Calculated properties

Calculations on CH3OH(a) → CH3O(a) + H(a) on the Mo(321) surface with a preadsorbed chlorine density of 7.2 atoms/nm² (simulation cell of 1.11 nm² in the surface plane) with RPBE//rev-vdW-DF2 (remark: not checked against measurements) yield a reaction energy (each species adsorbed separately) of -0.89 eV.